Within GGA-PBE, Mg2SSe5Zn4 in #156 (+1.6% biaxial strain in (0001), no Poisson relaxation) is found to have a mean nearest-neighbour distance of 2.497 angstrom, a minimum first-shell distance around Mg of 2.564 angstrom and a longest Mg bond length in the first coordination shell of 2.622 angstrom.